Calculated properties

Calculations on Lu2BaTe4 [Pnma] (gap: G0W0) with MPB, on r²SCAN with the gap of G0W0 from r²SCAN yield a lower wavelength bound of a waveguide's anomalous-dispersion regime of 765 nm.